Relaxed structures from a DFT study of interstitial H near the interface of amorphous SiO2 on β-Ga2O3(010)

They can include metastable forms and reference structures, such as a clean host or a free molecule. Learned potentials proposed many of the starting structures, and made any amorphous part.

A periodic cell (Ga64HO176Si40, net moment 1 μB), relaxed in r2SCAN:
281
Lattice="12.2476 0 0 -2.7362 11.2917 0 0 0 24.9266" pbc="T T T"
O 1.236 3.115 0.135
O 8.78 5.149 0.359
O 9.956 2.71 0.463
Ga 6.717 4.999 0.486
Ga 9.821 6.734 0.477
O 7.616 10.49 0.509
Ga 0.219 4.537 0.619
O 5.121 4.17 0.714
Ga 4.13 0.874 0.823
O 4.595 7.03 0.788
O 8.428 8.053 0.781
O 3.984 9.645 0.79
O 6.114 1.375 0.868
O 1.115 6.114 0.875
O 2.213 0.666 1.045
O 0.56 8.813 0.986
Ga 5.601 10.366 1.008
Ga -2.166 11.213 1.042
Ga 2.876 6.409 1.217
O -1.479 6.813 2.062
O -0.702 4.11 2.206
O 6.85 5.79 2.229
Ga 0.417 7.462 2.231
Ga 2.931 9.53 2.249
O -2.226 9.771 2.21
O -0.01 1.167 2.347
Ga 4.43 3.815 2.332
O 6.346 8.905 2.348
O 3.778 2.108 2.384
O 7.835 3.203 2.379
Ga 9.764 3.389 2.421
Ga 5.671 7.179 2.402
O 1.807 10.949 2.396
O 8.38 0.17 2.525
Ga 7.116 1.51 2.459
Ga 1.87 1.74 2.531
O 3.153 5.129 2.504
O 2.44 7.712 2.508
Ga 8.282 9.052 2.517
O 9.246 4.812 3.719
Ga 9.898 6.548 3.72
Ga 11.231 0.867 3.838
Ga 0.294 4.287 3.783
Ga 7.25 4.527 3.787
O 0.876 6.044 3.842
O 0.044 8.492 3.808
O 3.978 9.624 3.843
Ga -1.094 9.911 3.763
O 2.277 0.372 3.92
O 10.016 2.237 3.855
O 1.546 2.952 3.894
O 5.412 3.961 3.885
O 4.735 6.911 3.931
O 8.6 7.847 3.872
O 7.832 10.408 3.882
Ga 4.312 0.645 3.964
O 6.127 1.28 3.963
Ga 2.874 6.315 4.028
Ga 5.804 10.187 3.978
O 7.765 3.171 5.34
O -0.689 4.015 5.312
O 7.021 5.676 5.342
O -1.457 6.702 5.318
O -2.055 9.67 5.345
O -0.054 1.06 5.395
Ga 1.785 1.66 5.424
O 3.771 1.952 5.393
Ga 9.736 3.402 5.398
Ga 4.403 3.715 5.44
Ga 0.37 7.321 5.389
O 2.358 7.606 5.416
O 6.363 8.808 5.381
Ga 8.36 9.063 5.445
Ga 2.995 9.363 5.372
O 1.747 10.705 5.437
O 8.367 0.044 5.478
Ga 7.156 1.421 5.48
O 3.158 5.077 5.452
Ga 5.784 7.025 5.456
O 9.964 2.158 6.844
Ga 0.34 4.188 6.838
O 9.231 4.693 6.818
O 2.287 0.305 6.907
Ga 11.206 0.821 6.942
O 1.552 2.821 6.895
Ga 7.235 4.466 6.884
O 0.898 5.954 6.883
Ga 9.777 6.469 6.86
O 8.573 7.852 6.893
O 0.113 8.431 6.939
O 3.993 9.512 6.908
Ga -1.07 9.825 6.926
O 7.847 10.357 6.92
Ga 4.275 0.577 6.993
O 6.103 1.158 6.952
O 5.392 3.884 6.98
Ga 2.919 6.217 6.999
O 4.787 6.816 6.976
Ga 5.836 10.103 6.965
O 7.747 3.059 8.328
O -0.675 3.907 8.33
Ga 1.798 1.585 8.389
Ga 9.752 3.291 8.361
O 7.123 5.666 8.395
O -1.514 6.597 8.423
O 2.344 7.529 8.411
O 6.343 8.787 8.433
Ga 2.967 9.285 8.428
O 8.328 0.008 8.458
O -0.031 0.942 8.465
Ga 7.068 1.336 8.509
O 3.782 1.913 8.454
O 3.147 5.004 8.464
Ga 5.831 6.978 8.524
Ga 0.337 7.181 8.473
Ga 8.337 9.034 8.453
O -2.065 9.579 8.458
O 1.744 10.653 8.492
Ga 4.441 3.692 8.619
O 9.316 4.559 9.774
O 2.281 0.144 9.899
O 10.082 2.06 9.857
O 1.472 2.692 9.88
Ga 0.307 4.09 9.86
Ga 7.357 4.336 9.886
O 0.895 5.823 9.902
Ga 9.689 6.407 9.94
O 8.511 7.831 9.918
O 3.964 9.539 9.937
Ga 5.808 10.112 9.934
O 6.019 1.167 10.006
Ga 2.877 6.212 9.966
O 4.772 6.846 9.995
O 7.798 10.34 9.968
Ga 4.23 0.537 10.059
Ga 11.288 0.725 10.075
O 5.515 4.088 10.069
O -0.107 8.153 10.066
Ga -1.115 9.666 10.061
O 7.842 3.065 11.223
Ga 9.72 3.191 11.303
O 2.355 7.483 11.286
Ga 1.814 1.493 11.35
O 3.649 1.858 11.369
O -0.644 3.782 11.436
O 3.49 5.048 11.367
Ga 5.301 5.737 11.381
O 7.226 5.665 11.418
O 8.077 0.065 11.515
Ga 8.124 8.894 11.515
Ga 3.043 9.123 11.489
O -2.27 9.552 11.538
Ga 6.96 1.536 11.568
O 6.222 9.109 11.614
O 1.661 10.41 11.645
O 0.08 0.819 11.684
O 9.849 6.113 11.746
Ga 0.567 7.128 11.675
Ga 3.45 3.472 12.158
Si 8.4 6.169 12.511
O 1.666 3.131 12.579
Si 5.392 10.13 12.635
O -0.591 11.161 12.6
O 0.081 8.547 12.724
Si -2.302 10.746 12.727
Si 0.311 4.081 12.784
O 0.575 5.646 12.782
O 9.765 2.299 12.879
O 8.122 7.687 12.912
Si 0.599 10.043 12.888
O 5.871 1.496 12.989
O 3.987 9.468 12.971
O 8.277 10.411 13.018
O 5.106 6.255 13.143
O 4.6 3.73 13.717
O 8.519 5.207 13.8
O 5.996 10.707 14.009
O -0.397 3.408 14.07
Si 5.72 2.509 14.186
H -2.064 10.64 14.191
Si 10.526 2.483 14.268
Si 4.545 5.366 14.322
O 1.096 10.114 14.445
Si 7.548 10.814 14.438
O 7.089 3.209 14.565
O 2.996 5.535 14.8
O 10.808 0.992 14.872
Si 8.31 4.161 15.005
O 9.603 3.278 15.333
O 5.077 1.802 15.464
O 1.321 7.574 15.537
O 5.521 5.391 15.585
O 7.721 9.806 15.692
Si 1.296 9.205 15.775
Si 2.321 6.376 16.029
O 7.935 4.891 16.393
O 7.103 7.341 16.366
O 2.72 9.602 16.438
O 5.24 9.197 16.514
Si 6.655 5.835 16.645
O 3.594 7.122 16.716
Si 6.814 8.89 16.665
O 0.195 9.565 16.923
Si 4.661 2.01 16.99
O 3.14 1.492 17.095
O 1.607 5.345 17.095
Si 3.852 8.676 17.113
O 4.725 3.566 17.445
O 5.616 1.183 18.006
O 6.14 5.603 18.173
O 7.105 9.121 18.224
O 0.855 1.959 18.331
O 10.576 2.23 18.397
O 8.823 11.052 18.371
Si 2.356 1.419 18.498
O 8.018 2.033 18.539
Si 0.027 9.725 18.526
Si 1.111 5.525 18.65
O 3.75 8.673 18.741
Si 5.308 4.349 18.753
O -0.499 5.42 18.784
Si 11.771 1.278 18.897
O 1.623 7.011 18.986
O -1.081 8.656 19.001
O -0.475 11.187 18.975
Si 6.561 1.759 19.189
Si 9.297 2.714 19.248
Si 7.909 10.027 19.25
O 9.397 4.319 19.393
O 1.39 9.526 19.381
O 3.132 2.342 19.573
O 6.111 3.256 19.644
Si 2.407 8.285 19.569
O 1.644 4.483 19.794
O 4.137 4.831 19.753
Si 10.576 5.308 19.894
O 9.861 6.72 20.138
Si 10.189 8.285 20.215
O 8.805 9.075 20.173
Si 3.015 3.787 20.307
O 6.947 10.853 20.262
O 6.501 0.743 20.438
O 11.705 1.163 20.535
O 9.318 2.123 20.761
O 2.713 7.944 21.105
Si 10.21 0.828 21.16
O -0.999 4.872 21.326
O -1.389 8.672 21.637
Si 5.807 0.436 21.868
O 4.28 0.971 21.862
O 3.232 3.447 21.891
O 3.302 10.176 22.246
Si 2.908 8.637 22.541
O 10.102 0.532 22.704
Si 3.45 2.05 22.759
O -0.23 2.865 22.844
Si 11.104 4.197 22.767
O 6.564 1.321 22.99
O 1.953 1.462 23.007
O 9.524 3.787 22.961
O 4.094 7.737 23.239
Si -1.844 8.743 23.169
O 1.558 8.509 23.43
O 8.847 9.292 23.363
O 10.418 7.294 23.833
Si 0.776 2.112 23.871
O 6.342 6.184 24.033
O -0.839 9.749 23.951
O 4.114 2.209 24.238
O -0.88 4.977 24.168
Si 5.305 7.386 24.221
O 6.256 8.747 24.283
Ga 10.209 0.937 24.436
O -0.137 0.878 24.519
Si 7.029 1.603 24.467
O 7.498 3.204 24.479
Si 9.053 3.745 24.483
Si 0.718 9.476 24.471
O 1.547 10.847 24.482
Si 7.825 9.079 24.571
O 8.343 0.67 24.787

A periodic cell (Ga64HO176Si40, charge +1), relaxed in r2SCAN:
281
Lattice="12.2476 0 0 -2.7362 11.2917 0 0 0 24.9266" pbc="T T T"
O 1.227 3.097 0.143
O 9.947 2.73 0.446
O 8.756 5.124 0.355
Ga 9.781 6.731 0.491
Ga 0.228 4.543 0.591
Ga 6.741 5.11 0.559
O 7.652 10.504 0.551
Ga 4.118 0.899 0.696
O 6.113 1.347 0.835
O 5.262 4.181 0.782
O 4.606 7.041 0.812
O 8.407 8.066 0.782
O 3.972 9.62 0.793
O 1.124 6.11 0.894
O 2.216 0.665 1.016
O 0.484 8.794 0.998
Ga 5.566 10.372 1.004
Ga -2.162 11.216 1.022
Ga 2.884 6.415 1.228
O -1.507 6.817 2.065
O -0.722 4.139 2.178
Ga 0.408 7.453 2.233
Ga 2.905 9.552 2.235
O -2.231 9.789 2.201
O -0.009 1.194 2.309
Ga 4.462 3.838 2.311
O 6.942 5.913 2.301
Ga 7.097 1.551 2.413
O 3.78 2.132 2.368
O 7.832 3.244 2.374
Ga 9.75 3.417 2.397
Ga 5.668 7.22 2.425
O 6.332 8.948 2.363
O 1.778 10.958 2.359
O 8.364 0.207 2.509
Ga 1.878 1.791 2.457
O 3.157 5.139 2.517
O 2.43 7.725 2.511
Ga 8.269 9.091 2.495
Ga 0.275 4.317 3.747
Ga 9.874 6.579 3.717
Ga -1.078 9.95 3.716
Ga 11.231 0.903 3.791
O 10.011 2.268 3.836
O 1.532 2.989 3.844
Ga 7.241 4.584 3.776
O 9.247 4.83 3.75
O 0.862 6.072 3.845
O 0.042 8.519 3.8
O 3.96 9.655 3.84
O 2.27 0.419 3.891
Ga 4.296 0.693 3.886
O 6.112 1.322 3.929
O 5.415 4.008 3.899
O 4.723 6.942 3.945
O 8.593 7.893 3.864
Ga 5.781 10.231 3.948
O 7.824 10.448 3.876
Ga 2.869 6.336 4.017
Ga 1.78 1.722 5.347
O -0.699 4.057 5.29
O -1.46 6.743 5.311
O -2.054 9.722 5.304
O -0.051 1.106 5.352
Ga 7.131 1.462 5.443
O 3.765 1.992 5.385
O 7.751 3.209 5.352
Ga 9.719 3.452 5.359
Ga 4.394 3.76 5.428
O 7.023 5.721 5.358
Ga 0.364 7.369 5.362
O 2.352 7.634 5.424
O 6.343 8.853 5.382
Ga 8.355 9.113 5.389
Ga 2.973 9.4 5.359
O 1.725 10.745 5.398
O 8.343 0.086 5.46
O 3.14 5.112 5.462
Ga 5.78 7.064 5.453
O 9.957 2.202 6.82
O 1.549 2.894 6.832
Ga 0.323 4.253 6.804
O 9.227 4.73 6.827
Ga 9.772 6.507 6.837
O 8.566 7.891 6.842
O 2.285 0.37 6.899
Ga 4.261 0.622 6.918
Ga 11.194 0.864 6.868
O 6.079 1.205 6.931
Ga 7.223 4.499 6.868
O 0.892 6.009 6.9
O 0.125 8.494 6.919
O 3.952 9.565 6.918
Ga -1.059 9.884 6.854
Ga 5.805 10.132 6.915
O 7.836 10.402 6.89
O 5.374 3.926 6.984
Ga 2.91 6.274 6.984
O 4.775 6.858 6.976
Ga 1.774 1.693 8.291
O 7.734 3.09 8.336
Ga 9.74 3.334 8.323
O -0.677 3.952 8.31
Ga 8.332 9.077 8.346
O 8.31 0.047 8.424
O -0.023 0.995 8.394
O 7.099 5.682 8.398
O -1.496 6.642 8.398
Ga 0.345 7.247 8.439
O 2.337 7.587 8.437
O 6.323 8.822 8.406
Ga 2.937 9.354 8.449
O -2.066 9.634 8.387
Ga 7.05 1.374 8.478
O 3.754 1.988 8.473
O 3.132 5.075 8.481
Ga 5.823 7.008 8.51
O 1.709 10.728 8.484
Ga 4.438 3.778 8.612
O 10.078 2.094 9.839
O 1.448 2.769 9.816
Ga 0.275 4.174 9.842
O 9.325 4.566 9.764
O 8.514 7.799 9.767
Ga 11.256 0.744 9.945
Ga 7.361 4.366 9.882
O 0.878 5.897 9.946
Ga 9.717 6.391 9.9
Ga -1.093 9.704 9.943
Ga 5.785 10.136 9.86
O 7.811 10.352 9.894
O 2.262 0.183 9.984
Ga 4.195 0.687 9.96
O 6.016 1.2 10.004
Ga 2.885 6.294 9.976
O 4.778 6.895 10.001
O -0.074 8.224 10.046
O 3.926 9.61 9.975
O 5.511 4.114 10.091
O 7.852 3.107 11.246
Ga 1.761 1.633 11.261
Ga 9.726 3.199 11.307
O 2.372 7.543 11.341
Ga 8.112 8.759 11.299
O 3.61 1.845 11.419
O -0.639 3.804 11.434
O 3.48 5.078 11.366
O 7.238 5.728 11.393
Ga 5.308 5.758 11.365
O 9.905 9.574 11.405
O 8.159 0.118 11.482
Ga 6.991 1.554 11.547
O 6.281 9.138 11.507
O 0.055 0.822 11.612
Ga 0.573 7.13 11.646
Ga 3.06 9.195 11.572
O 9.86 6.168 11.71
O 1.603 10.362 11.83
Ga 3.468 3.501 12.155
O 1.66 3.145 12.55
Si 8.415 6.254 12.48
Si -2.264 10.764 12.503
Si 5.543 10.167 12.57
Si 0.312 4.112 12.78
O 0.603 5.665 12.791
O 8.139 7.787 12.841
O -0.039 8.456 12.774
O 9.811 2.318 12.906
O -0.719 11.041 12.906
O 5.935 1.524 12.993
O 4.131 9.564 12.988
Si 0.525 9.925 12.971
O 5.104 6.281 13.13
O 4.631 3.749 13.703
O 9.034 10.441 13.73
O 8.489 5.312 13.788
O 6.417 10.647 13.819
O -0.367 3.448 14.085
Si 5.757 2.536 14.184
Si 10.528 2.571 14.31
Si 4.572 5.379 14.307
O 1.036 9.98 14.544
O 7.096 3.275 14.607
Si 7.765 10.889 14.655
O 3.018 5.5 14.806
O 10.78 1.133 15.04
Si 8.3 4.275 15.001
O 9.616 3.431 15.325
O 5.081 1.806 15.437
O 5.525 5.443 15.582
O 1.29 7.443 15.589
Si 1.313 9.041 15.791
O 7.656 9.944 15.953
Si 2.349 6.262 16.07
O 7.947 5.023 16.386
O 7.014 7.436 16.441
O 5.112 9.251 16.562
Si 6.629 5.897 16.668
O 3.573 7.091 16.748
H -0.839 9.046 16.715
O 2.558 9.52 16.659
Si 6.69 8.965 16.793
Si 4.643 2.007 16.961
O 0.042 9.357 16.982
O 3.118 1.465 17.051
O 1.643 5.229 17.118
Si 3.8 8.624 17.226
O 4.701 3.563 17.411
O 5.572 1.163 17.983
O 6.106 5.6 18.177
O 0.817 1.851 18.307
O 10.53 2.08 18.377
O 6.889 9.163 18.365
Si 2.348 1.418 18.465
O 7.976 1.974 18.525
O 8.829 10.918 18.501
Si 5.277 4.331 18.738
O -0.513 5.361 18.733
Si 1.096 5.436 18.659
Si -0.019 9.671 18.745
O 3.729 8.575 18.843
Si 11.743 1.186 18.933
O 1.581 6.95 18.95
O -1.207 8.66 19.042
O -0.421 11.175 18.964
Si 6.518 1.722 19.183
Si 9.271 2.636 19.222
O 9.409 4.241 19.312
Si 7.818 9.97 19.373
O 3.122 2.335 19.523
O 1.371 9.414 19.453
O 6.077 3.229 19.615
O 4.096 4.814 19.724
Si 2.387 8.145 19.653
O 1.614 4.426 19.819
Si 10.569 5.221 19.86
O 9.834 6.627 20.091
O 8.657 8.903 20.22
Si 3.007 3.752 20.322
Si 10.073 8.187 20.269
O 6.448 0.693 20.412
O 6.931 10.842 20.389
O 11.688 1.165 20.567
O 9.287 2.114 20.755
Si 10.197 0.858 21.224
O 2.633 7.763 21.173
O -0.986 4.824 21.279
O -1.455 8.619 21.637
Si 5.747 0.359 21.846
O 4.235 0.921 21.823
O 3.237 3.399 21.875
O 3.2 10.07 22.13
Si 2.857 8.557 22.574
O 10.09 0.603 22.762
Si 3.445 1.998 22.779
O -0.234 2.865 22.843
Si 11.124 4.209 22.759
O 9.539 3.843 22.948
O 6.551 1.175 22.975
O 1.922 1.441 22.971
Si -1.888 8.723 23.188
O 4.096 7.733 23.257
O 8.816 9.307 23.357
O 1.519 8.417 23.465
O 10.332 7.266 23.823
Si 0.775 2.102 23.861
O -0.858 9.714 23.932
O -0.81 5.027 24.116
O 6.399 6.277 24.074
O 4.095 2.199 24.209
Si 5.31 7.431 24.255
O 6.227 8.823 24.313
Si 7.022 1.559 24.429
O 7.503 3.133 24.38
Si 9.009 3.725 24.446
O -0.139 0.873 24.508
Ga 10.211 0.957 24.504
Si 0.698 9.439 24.484
O 1.543 10.776 24.463
Si 7.811 9.108 24.584
O 8.346 0.642 24.788

A periodic cell (Ga64HO176Si40, net moment 1 μB), relaxed in r2SCAN:
281
Lattice="12.2476 0 0 -2.7362 11.2917 0 0 0 24.9266" pbc="T T T"
O 1.226 3.091 0.149
O 8.761 5.126 0.368
O 9.948 2.722 0.458
Ga 9.794 6.725 0.486
O 7.643 10.497 0.545
Ga 0.226 4.532 0.602
Ga 6.739 5.097 0.552
Ga 4.117 0.915 0.692
O 6.112 1.352 0.841
O 5.251 4.185 0.789
O 4.605 7.036 0.811
O 8.409 8.058 0.782
O 3.978 9.616 0.799
O 1.127 6.099 0.897
O 2.221 0.659 1.025
O 0.543 8.792 1.01
Ga 5.572 10.37 0.999
Ga -2.15 11.202 1.006
Ga 2.889 6.401 1.23
O -1.497 6.811 2.065
O -0.716 4.126 2.192
Ga 0.417 7.443 2.233
Ga 2.898 9.539 2.232
O -2.224 9.778 2.197
O -0.002 1.174 2.31
Ga 4.462 3.829 2.319
O 6.942 5.898 2.3
Ga 7.095 1.537 2.422
O 3.781 2.124 2.374
O 7.835 3.229 2.387
Ga 9.753 3.401 2.402
Ga 5.671 7.208 2.421
O 6.336 8.937 2.366
O 1.786 10.955 2.371
O 8.366 0.196 2.513
Ga 1.879 1.774 2.468
O 3.155 5.125 2.523
O 2.442 7.707 2.522
Ga 8.274 9.078 2.492
Ga 9.882 6.565 3.714
Ga -1.075 9.936 3.715
Ga 11.238 0.887 3.792
O 10.019 2.254 3.842
Ga 0.282 4.302 3.759
Ga 7.244 4.571 3.777
O 9.252 4.817 3.752
O 0.047 8.506 3.801
O 3.961 9.64 3.841
O 2.275 0.403 3.899
Ga 4.302 0.677 3.901
O 6.117 1.31 3.941
O 1.536 2.971 3.857
O 5.418 3.995 3.905
O 0.866 6.057 3.851
O 4.731 6.926 3.946
O 8.601 7.88 3.862
Ga 5.782 10.214 3.947
O 7.829 10.434 3.876
Ga 2.876 6.326 4.021
O -0.693 4.04 5.301
O -1.457 6.726 5.31
O -2.049 9.705 5.304
O -0.045 1.089 5.355
Ga 1.787 1.702 5.361
O 3.77 1.977 5.392
O 7.757 3.192 5.358
Ga 9.724 3.436 5.365
Ga 4.399 3.742 5.435
O 7.03 5.704 5.361
Ga 0.37 7.35 5.363
O 2.358 7.62 5.427
O 6.349 8.837 5.381
Ga 8.359 9.098 5.39
Ga 2.978 9.386 5.363
O 1.732 10.732 5.414
O 8.347 0.067 5.463
Ga 7.137 1.445 5.455
O 3.146 5.097 5.464
Ga 5.787 7.048 5.456
O 9.963 2.185 6.824
O 1.556 2.87 6.846
Ga 0.331 4.23 6.815
O 9.231 4.713 6.829
Ga 9.775 6.49 6.838
O 8.571 7.875 6.842
O 2.292 0.348 6.903
Ga 4.268 0.603 6.944
Ga 11.2 0.848 6.872
O 6.086 1.186 6.942
Ga 7.227 4.48 6.875
O 0.899 5.988 6.9
O 0.129 8.472 6.916
O 3.959 9.546 6.921
Ga -1.054 9.864 6.856
Ga 5.81 10.116 6.92
O 7.841 10.386 6.888
O 5.379 3.906 6.991
Ga 2.919 6.254 6.991
O 4.784 6.839 6.978
Ga 1.789 1.663 8.312
O 7.739 3.071 8.34
Ga 9.744 3.316 8.331
O -0.673 3.936 8.317
O 8.314 0.031 8.428
O -0.016 0.976 8.395
O 7.108 5.665 8.4
O -1.494 6.622 8.398
Ga 0.352 7.224 8.438
O 2.349 7.565 8.433
O 6.328 8.804 8.406
Ga 8.336 9.062 8.351
O -2.061 9.614 8.387
Ga 7.051 1.356 8.495
O 3.765 1.957 8.485
O 3.143 5.053 8.482
Ga 5.83 6.989 8.516
Ga 2.948 9.331 8.455
O 1.718 10.701 8.5
Ga 4.441 3.748 8.624
O 10.082 2.075 9.838
O 1.448 2.749 9.825
Ga 0.281 4.156 9.85
O 9.328 4.549 9.765
O 8.515 7.781 9.769
Ga 11.264 0.727 9.948
Ga 7.367 4.349 9.892
O 0.887 5.878 9.939
Ga 9.72 6.373 9.902
Ga -1.084 9.685 9.946
Ga 5.794 10.124 9.869
O 7.815 10.338 9.884
O 2.261 0.17 9.975
Ga 4.204 0.63 10.013
O 6.02 1.177 10.021
Ga 2.891 6.273 9.981
O 4.787 6.872 10.006
O -0.064 8.207 10.029
O 3.94 9.59 9.977
O 5.52 4.095 10.093
O 7.861 3.083 11.247
Ga 1.763 1.615 11.278
Ga 9.733 3.172 11.315
O 2.379 7.536 11.333
Ga 8.123 8.739 11.308
O 3.606 1.841 11.423
O -0.642 3.792 11.436
O 3.483 5.054 11.36
Ga 5.31 5.738 11.378
O 7.243 5.704 11.403
O 9.907 9.56 11.395
O 8.169 0.108 11.493
O 6.296 9.131 11.511
O 0.053 0.806 11.605
Ga 6.991 1.537 11.568
Ga 3.064 9.189 11.577
O 9.864 6.154 11.711
Ga 0.581 7.131 11.652
O 1.607 10.375 11.789
Ga 3.46 3.49 12.18
Si 8.424 6.232 12.492
Si -2.255 10.748 12.498
O 1.651 3.135 12.556
Si 5.557 10.156 12.583
O -0.041 8.483 12.721
Si 0.305 4.106 12.786
O 0.601 5.657 12.778
O 8.139 7.765 12.845
O 9.823 2.282 12.903
O -0.71 11.055 12.871
O 5.908 1.52 12.991
O 4.141 9.556 12.983
Si 0.545 9.937 12.979
O 5.095 6.264 13.135
O 4.61 3.742 13.717
O 9.034 10.417 13.708
O 8.51 5.292 13.798
O 6.432 10.626 13.833
O -0.379 3.442 14.085
Si 5.742 2.529 14.192
Si 10.533 2.54 14.312
Si 4.552 5.382 14.328
O 1.072 9.987 14.51
O 7.098 3.263 14.564
Si 7.789 10.855 14.668
O 3.005 5.52 14.818
H -1.827 7.815 14.893
O 10.803 1.105 15.038
Si 8.299 4.246 15.004
O 9.606 3.386 15.322
O 5.088 1.809 15.454
O 5.533 5.423 15.581
O 1.303 7.496 15.606
Si 1.261 9.117 15.861
O 7.701 9.909 15.956
Si 2.335 6.32 16.079
O 7.935 4.964 16.396
O 7.06 7.393 16.423
O 2.674 9.549 16.514
O 5.194 9.229 16.595
Si 6.636 5.872 16.673
O 3.603 7.091 16.751
Si 6.758 8.918 16.812
Si 4.641 2.003 16.98
O 0.147 9.495 16.976
O 3.12 1.476 17.067
O 1.634 5.266 17.122
Si 3.823 8.645 17.186
O 4.711 3.563 17.422
O 5.59 1.171 17.994
O 6.112 5.596 18.184
O 0.82 1.893 18.311
O 10.541 2.167 18.397
O 7.005 9.079 18.383
Si 2.337 1.396 18.478
O 7.986 2.017 18.539
O 8.786 10.985 18.457
Si -0.008 9.687 18.581
Si 5.273 4.333 18.75
Si 1.091 5.475 18.663
O -0.521 5.391 18.762
O 3.715 8.623 18.807
Si 11.742 1.233 18.922
O 1.592 6.972 18.969
O -1.151 8.654 19.035
O -0.468 11.172 18.98
Si 6.529 1.738 19.19
Si 9.272 2.688 19.246
O 9.39 4.293 19.369
O 1.345 9.464 19.44
Si 7.863 9.992 19.366
O 3.112 2.335 19.531
O 6.074 3.237 19.636
Si 2.364 8.221 19.619
O 4.093 4.815 19.733
O 1.606 4.445 19.816
Si 10.562 5.282 19.886
O 9.835 6.687 20.141
Si 2.99 3.756 20.312
Si 10.151 8.251 20.263
O 8.757 9.027 20.272
O 6.468 0.71 20.423
O 6.92 10.849 20.358
O 11.68 1.175 20.56
O 9.285 2.127 20.768
O 2.656 7.832 21.144
Si 10.189 0.854 21.204
O -0.993 4.861 21.308
O -1.391 8.639 21.664
Si 5.759 0.382 21.849
O 4.245 0.936 21.832
O 3.218 3.408 21.876
O 3.232 10.107 22.181
Si 2.862 8.581 22.556
O 10.088 0.587 22.746
Si 3.441 2.011 22.773
Si 11.115 4.218 22.768
O -0.234 2.878 22.852
O 6.551 1.221 22.977
O 1.922 1.44 22.977
O 9.534 3.833 22.96
Si -1.868 8.728 23.191
O 4.085 7.734 23.259
O 8.829 9.303 23.365
O 1.521 8.439 23.453
O 10.348 7.268 23.826
Si 0.774 2.104 23.859
O -0.865 9.714 23.992
O 6.39 6.265 24.071
O 4.084 2.214 24.211
O -0.841 5.014 24.15
Si 5.303 7.424 24.247
O 6.23 8.81 24.309
Si 7.021 1.572 24.436
O 7.504 3.149 24.412
O -0.141 0.873 24.508
Ga 10.21 0.948 24.484
Si 9.018 3.728 24.462
Si 0.713 9.445 24.489
O 1.548 10.787 24.473
Si 7.814 9.099 24.58
O 8.343 0.648 24.788
